Relaxed structures from a DFT study of interstitial Li at the coherent twin boundary on (111) in GaP (F-43m); a rotation twin

They can include metastable forms, forms that only their symmetry keeps from distorting, and reference structures, such as a clean host or a free molecule. Many lattices were held, and may come from another functional. Learned potentials proposed many of the starting structures, and made any amorphous part.

A periodic cell with the fault and a point defect at one site (144 Ga, 1 Li and 144 P atoms, charge +1), relaxed in r2SCAN:
289
Lattice="11.5961 -6.695 0 0 13.3901 0 0 0 37.8991" pbc="T T T"
P 9.6 -3.31 2.324
P 7.723 0.008 2.349
P 5.866 3.387 2.323
P 9.676 3.353 2.349
P 3.868 6.684 2.349
P 7.742 6.703 2.349
P 1.934 9.969 2.324
P 5.789 -3.343 2.35
P 0.011 0.006 2.359
P 3.858 0.007 2.36
P 1.935 3.337 2.36
P 0 6.684 2.35
Ga 11.485 -4.399 3.1
Ga 3.982 2.299 3.099
Ga 1.934 12.146 3.1
Ga 5.801 -1.116 3.155
Ga 9.655 -1.092 3.152
Ga 7.759 2.229 3.153
Ga 11.582 2.212 3.154
Ga 1.935 5.581 3.155
Ga 5.81 5.605 3.153
Ga 9.664 5.579 3.155
Ga 3.882 8.907 3.152
Ga 7.707 8.924 3.154
Li 1.943 1.122 3.936
P 7.733 -4.463 5.515
P 1.934 -1.106 5.506
P 5.804 -1.118 5.515
P 9.666 -1.116 5.515
P 0.009 2.228 5.506
P 3.86 2.229 5.506
P 7.73 2.232 5.515
P 1.934 5.585 5.515
P 5.798 5.579 5.515
P 9.659 5.577 5.515
P 0.002 8.929 5.516
P 3.866 8.929 5.515
Ga 3.876 -2.231 6.308
Ga 7.737 -2.233 6.313
Ga 5.804 1.107 6.309
Ga 9.665 1.116 6.313
Ga 0.006 4.472 6.308
Ga 3.861 4.473 6.309
Ga 7.727 4.461 6.314
Ga 11.588 4.464 6.308
Ga 1.934 7.817 6.313
Ga 5.799 7.811 6.314
Ga 9.66 7.803 6.308
Ga 1.934 1.117 6.443
P 9.665 -5.576 8.668
P 3.865 -2.233 8.668
P 7.731 -2.231 8.671
P 1.935 1.117 8.749
P 5.8 1.119 8.669
P 9.666 1.116 8.671
P -0.001 4.463 8.668
P 3.869 4.463 8.669
P 7.732 4.464 8.672
P 1.934 7.811 8.671
P 5.8 7.812 8.671
P 0.003 11.158 8.668
Ga 5.8 -3.348 9.471
Ga 9.663 -3.346 9.471
Ga 3.89 -0.013 9.489
Ga 7.734 0.001 9.469
Ga 5.801 3.349 9.474
Ga 9.665 3.347 9.469
Ga 1.934 3.375 9.489
Ga 0.001 6.697 9.471
Ga 3.868 6.697 9.469
Ga 7.731 6.696 9.469
Ga 11.576 6.683 9.488
Ga 1.934 10.041 9.471
P 5.799 -3.347 11.842
P 9.665 -3.347 11.843
P 7.732 0 11.841
P 5.799 3.348 11.844
P 9.665 3.348 11.841
P 0.001 6.696 11.842
P 3.867 6.695 11.841
P 7.732 6.696 11.841
P 1.934 10.043 11.843
P 3.871 -0.002 11.855
P 1.934 3.353 11.855
P 11.593 6.693 11.854
Ga 9.66 -5.577 12.641
Ga 7.732 -2.231 12.636
Ga 11.593 -2.229 12.642
Ga 1.934 1.116 12.639
Ga 5.804 1.118 12.642
Ga 9.664 1.116 12.636
Ga 3.87 4.467 12.642
Ga 7.733 4.464 12.636
Ga 1.934 7.81 12.636
Ga 5.799 7.811 12.636
Ga 0 11.154 12.641
Ga 3.867 11.154 12.642
P 9.664 -5.578 15
P 3.867 -2.233 15
P 7.731 -2.231 14.996
P 1.933 1.116 14.998
P 5.8 1.117 15
P 9.665 1.116 14.996
P 0 4.465 15
P 3.868 4.464 15
P 7.732 4.464 14.997
P 1.934 7.811 14.996
P 5.799 7.812 14.996
P 0.001 11.157 15
Ga 7.731 -4.462 15.789
Ga 1.934 -1.117 15.789
Ga 5.799 -1.116 15.789
Ga 9.663 -1.115 15.789
Ga 0.001 2.232 15.789
Ga 3.866 2.232 15.788
Ga 7.733 2.232 15.789
Ga 1.934 5.58 15.789
Ga 5.8 5.581 15.789
Ga 9.664 5.579 15.788
Ga 0.001 8.925 15.789
Ga 3.866 8.925 15.789
P 7.731 -4.462 18.151
P 1.933 -1.115 18.151
P 5.799 -1.116 18.151
P 9.664 -1.115 18.151
P 0.001 2.232 18.151
P 3.867 2.232 18.151
P 7.732 2.232 18.151
P 1.934 5.58 18.151
P 5.8 5.579 18.151
P 9.664 5.58 18.151
P 0.001 8.926 18.151
P 3.867 8.927 18.151
Ga 5.799 -3.347 18.941
Ga 9.665 -3.347 18.939
Ga 0.001 0 18.94
Ga 3.867 0 18.939
Ga 7.732 0 18.939
Ga 1.934 3.348 18.939
Ga 5.799 3.348 18.94
Ga 9.665 3.348 18.939
Ga 0.001 6.695 18.941
Ga 3.867 6.695 18.939
Ga 7.732 6.696 18.939
Ga 1.934 10.043 18.938
P 5.798 -3.349 21.305
P 9.664 -3.349 21.303
P 0 -0.001 21.305
P 3.866 -0.002 21.304
P 7.731 -0.001 21.304
P 1.933 3.346 21.303
P 5.799 3.346 21.304
P 9.664 3.346 21.304
P 0.001 6.694 21.305
P 3.866 6.693 21.304
P 7.731 6.694 21.303
P 1.933 10.041 21.303
Ga 7.731 -2.233 22.091
Ga 1.933 1.114 22.091
Ga 5.798 1.114 22.091
Ga 9.663 1.114 22.091
Ga 0 4.462 22.091
Ga 3.865 4.461 22.091
Ga 7.731 4.462 22.091
Ga 1.933 7.809 22.091
Ga 5.798 7.809 22.091
Ga 9.663 7.809 22.091
Ga 0 11.157 22.091
Ga 3.865 11.157 22.091
P 7.731 -2.233 24.458
P 1.933 1.114 24.458
P 5.798 1.114 24.458
P 9.664 1.114 24.458
P 0 4.462 24.458
P 3.866 4.462 24.458
P 7.731 4.461 24.458
P 1.933 7.809 24.458
P 5.798 7.809 24.458
P 9.664 7.809 24.458
P 0 11.157 24.458
P 3.866 11.156 24.458
Ga 5.798 -1.117 25.243
Ga 9.663 -1.118 25.243
Ga 0 2.23 25.243
Ga 3.865 2.23 25.243
Ga 7.731 2.23 25.243
Ga 1.933 5.577 25.243
Ga 5.798 5.578 25.243
Ga 9.663 5.577 25.243
Ga 0 8.925 25.243
Ga 3.865 8.925 25.243
Ga 7.731 8.925 25.243
Ga 1.933 12.272 25.243
P 5.798 -1.118 27.611
P 9.664 -1.118 27.611
P 0 2.23 27.61
P 3.866 2.23 27.61
P 7.731 2.23 27.611
P 1.933 5.577 27.611
P 5.798 5.577 27.611
P 9.663 5.577 27.61
P 0 8.925 27.611
P 3.865 8.925 27.611
P 7.731 8.925 27.611
P 1.933 12.272 27.61
Ga 9.664 -3.35 28.4
Ga 3.865 -0.002 28.4
Ga 7.731 -0.002 28.4
Ga 1.933 3.345 28.399
Ga 5.798 3.345 28.399
Ga 9.663 3.345 28.4
Ga 0 6.693 28.399
Ga 3.866 6.693 28.4
Ga 7.731 6.693 28.4
Ga 1.933 10.04 28.4
Ga 5.798 10.04 28.399
Ga 0 13.388 28.398
P 5.799 -3.349 30.782
P 9.664 -3.349 30.782
P 0.001 -0.001 30.78
P 3.866 -0.001 30.781
P 7.732 -0.002 30.782
P 1.934 3.346 30.781
P 5.799 3.347 30.782
P 9.664 3.346 30.782
P 0 6.695 30.782
P 3.866 6.695 30.782
P 7.731 6.694 30.782
P 1.934 10.041 30.782
Ga 7.732 -4.465 31.566
Ga 1.934 -1.117 31.565
Ga 5.799 -1.117 31.563
Ga 9.666 -1.117 31.567
Ga 0.001 2.23 31.565
Ga 3.867 2.231 31.565
Ga 7.731 2.23 31.567
Ga 1.933 5.578 31.563
Ga 5.798 5.578 31.566
Ga 9.665 5.578 31.563
Ga 0.001 8.926 31.567
Ga 3.867 8.927 31.567
P 7.732 -4.465 33.938
P 1.933 -1.117 33.936
P 5.797 -1.116 33.933
P 9.665 -1.117 33.939
P 0 2.231 33.936
P 3.866 2.231 33.936
P 7.731 2.23 33.938
P 1.933 5.577 33.933
P 5.798 5.578 33.938
P 9.666 5.579 33.933
P 0 8.927 33.938
P 3.866 8.927 33.938
Ga 9.665 -5.581 34.717
Ga 3.867 -2.231 34.718
Ga 7.729 -2.231 34.713
Ga 1.934 1.115 34.712
Ga 5.797 1.114 34.717
Ga 9.664 1.115 34.719
Ga 0.003 4.462 34.718
Ga 3.864 4.463 34.717
Ga 7.734 4.464 34.712
Ga 1.933 7.808 34.713
Ga 5.799 7.81 34.719
Ga 0 11.159 34.717
P 3.867 -2.23 37.094
P 7.723 -2.228 37.085
P 1.933 1.116 37.088
P 5.797 1.113 37.093
P 9.663 1.115 37.093
P 0.003 4.463 37.094
P 3.863 4.463 37.093
P 7.739 4.467 37.084
P 1.933 7.801 37.085
P 5.799 7.81 37.092
P 9.665 7.808 37.093
P -0.001 11.16 37.093
Ga 9.657 -3.344 37.848
Ga 5.805 3.351 37.847
Ga 1.933 10.034 37.848
Ga 0.005 0.002 37.872
Ga 3.861 0.002 37.874
Ga 7.732 0.001 37.876
Ga 11.595 0 37.878
Ga 1.934 3.342 37.873
Ga 9.665 3.345 37.876
Ga 3.867 6.695 37.876
Ga 7.731 6.696 37.876
Ga 5.798 10.04 37.877

A periodic cell with the fault and a point defect at one site (144 Ga, 1 Li and 144 P atoms, charge +1), relaxed in r2SCAN:
289
Lattice="11.5961 -6.695 0 0 13.3901 0 0 0 37.8991" pbc="T T T"
Ga 5.799 -3.35 0
Ga 3.868 -0.002 -0.003
Ga 7.733 -0.002 -0.003
Ga 1.934 3.346 -0.004
Ga 5.8 3.346 -0.001
Ga 9.665 3.345 -0.003
Ga 0.001 6.693 0
Ga 3.867 6.693 -0.003
Ga 7.732 6.693 -0.003
Ga 0 13.387 -0.002
P 9.664 -3.35 2.357
P 3.866 -0.003 2.358
P 7.732 -0.003 2.359
P 1.934 3.345 2.358
P 5.799 3.345 2.359
P 9.665 3.345 2.359
P 0.001 6.692 2.36
P 3.866 6.692 2.359
P 7.732 6.693 2.359
P 1.934 10.039 2.357
P 5.799 10.04 2.36
P 0.001 13.387 2.359
Ga 0.001 2.229 3.149
Ga 3.866 2.229 3.15
Ga 1.934 12.271 3.15
Ga 5.799 -1.118 3.151
Ga 9.664 -1.119 3.15
Ga 7.732 2.229 3.15
Ga 1.934 5.576 3.151
Ga 5.799 5.577 3.15
Ga 9.664 5.577 3.15
Ga 0.001 8.924 3.15
Ga 3.866 8.924 3.151
Ga 7.732 8.924 3.15
P 7.732 -4.464 5.513
P 1.934 -1.117 5.513
P 5.799 -1.117 5.513
P 9.664 -1.117 5.513
P 0.001 2.23 5.512
P 3.866 2.231 5.512
P 7.732 2.231 5.513
P 1.933 5.578 5.513
P 5.799 5.578 5.513
P 9.665 5.578 5.513
P 0.001 8.925 5.513
P 3.866 8.925 5.513
Ga 9.664 -5.58 6.302
Ga 3.866 -2.233 6.302
Ga 7.732 -2.232 6.302
Ga 1.934 1.115 6.302
Ga 5.799 1.114 6.302
Ga 9.664 1.115 6.302
Ga 0.001 4.462 6.302
Ga 3.866 4.462 6.302
Ga 7.733 4.463 6.302
Ga 1.934 7.81 6.303
Ga 5.799 7.809 6.302
Ga 0.001 11.157 6.302
P 9.664 -5.579 8.665
P 3.866 -2.232 8.666
P 7.731 -2.231 8.666
P 1.933 1.116 8.665
P 5.798 1.115 8.665
P 9.664 1.116 8.665
P 0 4.463 8.665
P 3.866 4.463 8.665
P 7.732 4.463 8.665
P 1.933 7.811 8.666
P 5.799 7.811 8.665
P 0.001 11.158 8.665
Ga 5.798 -3.347 9.457
Ga 9.664 -3.347 9.458
Ga 0.001 0 9.457
Ga 3.866 0 9.458
Ga 7.731 0 9.458
Ga 1.933 3.348 9.458
Ga 5.799 3.348 9.456
Ga 9.664 3.347 9.458
Ga 0 6.695 9.457
Ga 3.866 6.695 9.458
Ga 7.731 6.695 9.458
Ga 1.933 10.043 9.459
P 5.798 -3.346 11.836
P 9.663 -3.346 11.836
P 0 0.001 11.836
P 3.865 0.002 11.836
P 7.731 0.002 11.836
P 1.933 3.349 11.836
P 5.798 3.349 11.835
P 9.663 3.349 11.836
P 0 6.697 11.836
P 3.866 6.697 11.836
P 7.731 6.696 11.836
P 1.933 10.044 11.837
Ga 9.663 -5.578 12.624
Ga 3.865 -2.23 12.624
Ga 7.73 -2.23 12.624
Ga 1.932 1.117 12.623
Ga 5.798 1.118 12.624
Ga 9.663 1.117 12.624
Ga 0 4.465 12.624
Ga 3.865 4.465 12.624
Ga 7.73 4.465 12.624
Ga 1.933 7.812 12.624
Ga 5.798 7.813 12.624
Ga 0 11.16 12.624
P 9.663 -5.578 14.991
P 3.866 -2.23 14.991
P 7.731 -2.23 14.991
P 1.932 1.117 14.99
P 5.798 1.118 14.99
P 9.663 1.117 14.991
P 0 4.466 14.991
P 3.865 4.465 14.991
P 7.73 4.465 14.99
P 1.932 7.813 14.991
P 5.798 7.813 14.99
P 0 11.16 14.991
Ga 7.73 -4.462 15.774
Ga 1.933 -1.114 15.774
Ga 5.798 -1.114 15.775
Ga 9.663 -1.114 15.775
Ga 0 2.234 15.773
Ga 3.865 2.233 15.773
Ga 7.731 2.234 15.774
Ga 1.933 5.581 15.775
Ga 5.798 5.581 15.774
Ga 9.663 5.581 15.774
Ga 0 8.929 15.775
Ga 3.865 8.928 15.775
P 7.73 -4.463 18.145
P 1.933 -1.115 18.144
P 5.798 -1.115 18.145
P 9.663 -1.115 18.145
P 0 2.232 18.143
P 3.865 2.232 18.143
P 7.731 2.232 18.145
P 1.932 5.58 18.145
P 5.798 5.58 18.145
P 9.663 5.58 18.145
P 0 8.927 18.145
P 3.865 8.927 18.145
Ga 5.797 -3.347 18.928
Ga 9.664 -3.348 18.925
Ga 0 0.001 18.926
Ga 3.865 0 18.926
Ga 7.73 0.001 18.927
Ga 1.933 3.347 18.926
Ga 5.797 3.348 18.924
Ga 9.663 3.348 18.927
Ga 0 6.695 18.928
Ga 3.865 6.695 18.928
Ga 7.731 6.696 18.927
Ga 1.933 10.044 18.925
P 5.798 -3.346 21.301
P 9.665 -3.347 21.296
P 0 0.001 21.299
P 3.865 0.001 21.299
P 7.73 0.002 21.3
P 1.932 3.348 21.299
P 5.797 3.348 21.296
P 9.664 3.349 21.3
P 0 6.695 21.301
P 3.865 6.695 21.3
P 7.731 6.697 21.3
P 1.933 10.045 21.296
Ga 9.664 -5.577 22.081
Ga 3.864 -2.23 22.081
Ga 7.733 -2.232 22.077
Ga 1.932 1.117 22.078
Ga 5.796 1.118 22.081
Ga 9.663 1.117 22.081
Ga -0.001 4.462 22.081
Ga 3.866 4.462 22.08
Ga 7.729 4.464 22.077
Ga 1.933 7.814 22.077
Ga 5.798 7.812 22.081
Ga 0.001 11.159 22.081
P 7.737 -2.235 24.448
P 7.724 4.46 24.449
P 1.932 7.819 24.448
P 9.665 -5.576 24.456
P 3.863 -2.231 24.457
P 1.932 1.117 24.454
P 5.796 1.119 24.456
P 9.663 1.117 24.454
P -0.001 4.462 24.457
P 3.866 4.462 24.456
P 5.798 7.812 24.455
P 0.002 11.16 24.456
Ga 1.933 -1.11 25.238
Ga 5.804 -1.119 25.214
Ga 9.664 -1.114 25.237
Ga 0.004 2.23 25.238
Ga 3.861 2.23 25.238
Ga 7.731 2.231 25.238
Ga 11.594 2.233 25.237
Ga 1.933 5.587 25.214
Ga 5.797 5.581 25.238
Ga 9.657 5.576 25.214
Ga 3.866 8.927 25.238
Ga 7.73 8.926 25.237
P 7.737 -4.468 27.608
P 1.932 -1.106 27.624
P 5.845 -1.143 27.588
P 9.671 -1.12 27.608
P 0.008 2.226 27.624
P 3.857 2.227 27.624
P 7.724 2.227 27.609
P 1.932 5.633 27.588
P 5.79 5.575 27.609
P 9.616 5.552 27.588
P -0.001 8.935 27.608
P 3.866 8.935 27.608
Ga 9.662 -3.347 28.411
Ga 3.946 -0.047 28.364
Ga 7.749 0.002 28.409
Ga 11.585 0.015 28.409
Ga 5.799 3.348 28.413
Ga 9.656 3.33 28.41
Ga 1.932 3.441 28.364
Ga 11.513 6.647 28.365
Ga 3.876 6.71 28.409
Ga 7.712 6.697 28.41
Ga 1.932 10.041 28.412
Ga 5.805 10.025 28.409
Li 1.928 1.113 29.645
P 9.653 -3.342 30.787
P 3.879 -0.008 30.788
P 7.736 0.004 30.785
P 11.593 0 30.785
P 9.667 3.342 30.786
P 1.933 3.362 30.788
P 5.81 3.354 30.789
P 3.871 6.696 30.785
P 7.729 6.699 30.786
P 11.582 6.686 30.789
P 1.933 10.029 30.788
P 5.797 10.038 30.786
Ga 11.566 -4.447 31.608
Ga 5.831 -1.133 31.596
Ga 9.664 -1.113 31.591
Ga 3.896 2.248 31.607
Ga 7.736 2.231 31.592
Ga 1.935 5.614 31.596
Ga 5.801 5.583 31.592
Ga 9.632 5.56 31.597
Ga -0.001 8.923 31.592
Ga 3.869 8.924 31.592
Ga 7.728 8.927 31.592
Ga 1.933 12.238 31.608
P 7.73 -4.464 33.949
P 9.663 -1.116 33.949
P 7.734 2.231 33.949
P 5.801 5.579 33.949
P 0.001 8.923 33.949
P 3.867 8.923 33.949
P 5.798 -1.116 33.95
P 0.001 2.231 33.957
P 3.867 2.23 33.956
P 1.934 5.576 33.95
P 9.666 5.579 33.951
P 1.934 12.272 33.957
Ga 7.733 -2.233 34.745
Ga 11.594 -2.228 34.745
Ga 1.934 1.114 34.746
Ga 5.805 1.116 34.746
Ga 9.665 1.114 34.746
Ga 3.87 4.466 34.745
Ga 7.731 4.461 34.745
Ga 1.934 7.81 34.744
Ga 5.799 7.81 34.746
Ga 9.659 7.81 34.745
Ga -0.001 11.151 34.745
Ga 3.869 11.152 34.745
P 3.867 -2.234 37.104
P 7.731 -2.233 37.104
P 1.933 1.113 37.104
P 5.8 1.114 37.104
P 9.665 1.113 37.105
P 0.001 4.462 37.104
P 3.867 4.461 37.104
P 7.733 4.462 37.104
P 1.934 7.807 37.103
P 5.799 7.809 37.105
P 9.664 7.809 37.104
P 0.001 11.156 37.104
Ga 9.664 -3.349 37.895
Ga 1.934 10.039 37.895

A periodic cell with the fault and a point defect at one site (144 Ga, 1 Li and 144 P atoms, charge +1), relaxed in r2SCAN:
289
Lattice="11.5961 -6.695 0 0 13.3901 0 0 0 37.8991" pbc="T T T"
P -0.001 -0.001 2.347
P 3.864 -0.002 2.348
P 7.728 -0.001 2.346
P 1.931 3.345 2.349
P 5.797 3.346 2.35
P 3.864 6.692 2.347
P 5.797 -3.348 2.351
P 9.662 -3.35 2.351
P 9.661 3.345 2.35
P 0 6.693 2.351
P 7.728 6.693 2.351
P 1.931 10.042 2.35
Ga 1.931 -1.116 3.131
Ga 5.797 -1.115 3.131
Ga 9.66 -1.116 3.127
Ga 0 2.229 3.132
Ga 3.864 2.229 3.128
Ga 7.728 2.229 3.131
Ga 1.933 5.576 3.132
Ga 5.795 5.578 3.132
Ga 9.664 5.578 3.127
Ga -0.001 8.926 3.132
Ga 3.864 8.923 3.127
Ga 7.729 8.925 3.132
P 11.595 -4.467 5.508
P 1.929 -1.115 5.507
P 5.796 -1.115 5.507
P 9.654 -1.113 5.499
P 3.863 2.229 5.504
P 7.726 2.228 5.507
P 11.594 2.23 5.505
P 1.932 5.577 5.507
P 5.793 5.577 5.507
P 9.667 5.581 5.499
P 3.863 8.917 5.499
P 7.728 8.925 5.506
Ga 7.728 -2.234 6.288
Ga 11.587 -2.23 6.265
Ga 1.935 1.117 6.29
Ga 5.791 1.116 6.289
Ga 9.662 1.116 6.288
Ga 3.862 4.456 6.289
Ga 7.734 4.465 6.265
Ga 11.594 4.461 6.288
Ga 1.929 7.809 6.288
Ga 5.797 7.809 6.288
Ga 9.66 7.81 6.289
Ga 3.863 11.15 6.265
P 11.544 -2.205 8.639
P 7.774 4.489 8.639
P 3.861 11.103 8.638
P 9.666 -5.576 8.66
P 7.719 -2.229 8.659
P 1.937 1.12 8.675
P 5.786 1.12 8.675
P 9.653 1.12 8.659
P 3.862 4.453 8.674
P 1.927 7.801 8.659
P 5.795 7.801 8.659
P 0.003 11.161 8.659
Ga 3.861 -0.096 9.415
Ga 1.846 3.395 9.415
Ga 5.877 3.395 9.416
Ga 9.64 -3.351 9.46
Ga 7.728 -0.001 9.462
Ga 11.585 0.016 9.461
Ga 9.678 3.344 9.461
Ga 3.861 6.695 9.462
Ga 7.733 6.711 9.461
Ga 11.591 6.694 9.463
Ga 1.917 10.027 9.46
Ga 5.805 10.027 9.459
Li 3.862 2.231 10.688
P 9.653 -3.353 11.837
P 3.858 -0.015 11.839
P 7.735 -0.007 11.838
P 11.591 0.004 11.838
P 9.66 3.343 11.837
P 1.913 3.355 11.839
P 5.805 3.355 11.839
P 3.859 6.707 11.838
P 7.722 6.699 11.837
P 11.578 6.688 11.839
P 1.921 10.041 11.836
P 5.796 10.041 11.836
Ga 7.725 -2.235 12.642
Ga 11.558 -2.215 12.647
Ga 9.659 1.115 12.642
Ga 7.755 4.481 12.648
Ga 11.588 4.459 12.643
Ga 1.924 7.813 12.643
Ga 5.792 7.813 12.643
Ga 9.653 7.81 12.643
Ga 3.858 11.123 12.648
Ga 1.895 1.098 12.659
Ga 5.821 1.098 12.658
Ga 3.859 4.497 12.658
P 7.724 -2.234 15
P 11.59 -2.233 15.001
P 1.924 1.115 15.007
P 5.79 1.115 15.007
P 9.657 1.115 15
P 3.857 4.464 15.008
P 7.721 4.462 15.001
P 11.586 4.461 15
P 1.924 7.813 15
P 5.791 7.813 15
P 9.654 7.809 15
P 3.857 11.159 15.001
Ga 11.582 -4.465 15.796
Ga 5.793 -1.121 15.796
Ga 9.654 -1.116 15.795
Ga 3.857 2.231 15.797
Ga 7.728 2.231 15.796
Ga 11.588 2.231 15.796
Ga 1.922 5.584 15.796
Ga 5.792 5.584 15.796
Ga 9.656 5.579 15.795
Ga 3.857 8.925 15.795
Ga 7.723 8.926 15.797
Ga 1.92 12.27 15.796
P 11.588 -4.464 18.155
P 5.79 -1.117 18.154
P 9.656 -1.116 18.154
P 3.858 2.232 18.155
P 7.722 2.231 18.155
P 11.588 2.232 18.155
P 1.925 5.58 18.155
P 5.79 5.579 18.155
P 9.655 5.578 18.154
P 3.858 8.928 18.154
P 7.723 8.926 18.156
P 1.924 12.274 18.154
Ga 9.655 -3.347 18.948
Ga 3.857 -0.001 18.946
Ga 7.723 -0.001 18.946
Ga 11.588 0 18.949
Ga 1.924 3.348 18.946
Ga 5.79 3.347 18.949
Ga 9.655 3.347 18.947
Ga 3.858 6.696 18.947
Ga 7.723 6.695 18.947
Ga 11.587 6.694 18.948
Ga 1.924 10.042 18.946
Ga 5.79 10.042 18.949
P 9.656 -3.348 21.308
P 3.858 -0.001 21.307
P 7.723 -0.001 21.307
P 11.588 0 21.309
P 1.925 3.347 21.307
P 5.79 3.347 21.309
P 9.655 3.347 21.308
P 3.858 6.695 21.308
P 7.723 6.694 21.308
P 11.589 6.694 21.308
P 1.925 10.042 21.307
P 5.79 10.042 21.309
Ga 7.723 -2.232 22.099
Ga 11.588 -2.233 22.099
Ga 1.925 1.115 22.099
Ga 5.79 1.115 22.099
Ga 9.655 1.115 22.099
Ga 3.857 4.463 22.1
Ga 7.723 4.463 22.1
Ga 11.588 4.462 22.099
Ga 1.925 7.811 22.099
Ga 5.791 7.81 22.1
Ga 9.656 7.81 22.1
Ga 3.857 11.158 22.099
P 7.726 -2.233 24.462
P 11.592 -2.233 24.462
P 1.928 1.115 24.462
P 5.794 1.114 24.462
P 9.658 1.114 24.462
P 3.861 4.462 24.462
P 7.726 4.462 24.463
P 11.592 4.462 24.462
P 1.928 7.809 24.462
P 5.794 7.809 24.463
P 9.659 7.809 24.462
P 3.86 11.157 24.462
Ga 11.592 -4.465 25.251
Ga 5.793 -1.117 25.251
Ga 9.658 -1.118 25.25
Ga 3.861 2.23 25.251
Ga 7.726 2.23 25.251
Ga 11.591 2.23 25.251
Ga 1.928 5.578 25.251
Ga 5.793 5.578 25.252
Ga 9.658 5.577 25.251
Ga 3.86 8.925 25.251
Ga 7.727 8.925 25.251
Ga 1.928 12.273 25.251
P 5.798 -1.118 27.614
P 9.663 -1.118 27.613
P 0 2.23 27.615
P 3.865 2.23 27.614
P 7.73 2.23 27.615
P 1.932 5.577 27.614
P 5.798 5.577 27.615
P 9.663 5.577 27.614
P 0 8.925 27.614
P 3.865 8.925 27.614
P 7.731 8.925 27.614
P 1.932 12.273 27.614
Ga 9.664 -3.349 28.407
Ga 3.866 -0.002 28.407
Ga 7.731 -0.002 28.406
Ga 1.933 3.346 28.407
Ga 5.798 3.346 28.407
Ga 9.664 3.346 28.407
Ga -0.001 6.693 28.405
Ga 3.865 6.693 28.407
Ga 7.731 6.693 28.407
Ga 1.933 10.041 28.406
Ga 5.798 10.04 28.406
Ga 0 13.388 28.407
P 9.664 -3.352 30.785
P 3.866 -0.005 30.785
P 7.731 -0.004 30.785
P 1.934 3.343 30.785
P 5.799 3.343 30.786
P 9.664 3.343 30.785
P 0.001 6.691 30.784
P 3.866 6.691 30.785
P 7.732 6.691 30.785
P 1.934 10.038 30.784
P 5.799 10.038 30.784
P 0.001 13.386 30.786
Ga 5.799 -1.121 31.572
Ga 9.664 -1.12 31.572
Ga 0.001 2.228 31.573
Ga 3.867 2.227 31.573
Ga 7.732 2.227 31.573
Ga 1.933 5.575 31.573
Ga 5.799 5.575 31.573
Ga 9.665 5.575 31.573
Ga 0.001 8.922 31.572
Ga 3.866 8.922 31.573
Ga 7.732 8.922 31.573
Ga 1.934 12.269 31.573
P 5.799 -1.12 33.939
P 9.665 -1.12 33.939
P 0.001 2.228 33.94
P 3.867 2.228 33.939
P 7.732 2.228 33.94
P 1.934 5.576 33.94
P 5.799 5.576 33.94
P 9.665 5.576 33.94
P 0.001 8.923 33.939
P 3.867 8.923 33.94
P 7.732 8.923 33.94
P 1.934 12.27 33.94
Ga 7.733 -2.235 34.723
Ga 1.935 1.113 34.722
Ga 5.8 1.112 34.723
Ga 9.665 1.112 34.723
Ga 0.002 4.46 34.724
Ga 3.866 4.46 34.723
Ga 7.732 4.46 34.724
Ga 1.934 7.808 34.723
Ga 5.8 7.807 34.724
Ga 9.664 7.808 34.724
Ga 0.001 11.154 34.724
Ga 3.867 11.155 34.723
P 7.732 -2.234 37.094
P 1.933 1.114 37.093
P 5.798 1.114 37.093
P 9.665 1.114 37.094
P 0 4.461 37.094
P 3.866 4.461 37.093
P 7.731 4.462 37.094
P 1.933 7.81 37.094
P 5.798 7.809 37.095
P 9.663 7.809 37.094
P -0.001 11.156 37.094
P 3.866 11.156 37.094
Ga 5.799 -3.349 37.878
Ga 9.664 -3.35 37.878
Ga 0.001 -0.001 37.874
Ga 3.866 -0.002 37.875
Ga 7.731 -0.002 37.874
Ga 1.933 3.346 37.876
Ga 5.798 3.346 37.876
Ga 9.663 3.345 37.877
Ga 0.001 6.693 37.877
Ga 3.865 6.693 37.875
Ga 7.73 6.694 37.877
Ga 1.933 10.042 37.877
